Calculated properties

Calculations on Cs2ZnSnTe2Se2 [C2] with WC (remark: doubtful: it includes the strain energy of another functional's geometry) yield an E_mix (ref. Cs2ZnSnTe4 and Cs2ZnSnSe4, both I-42m) of 13.39 meV per atom.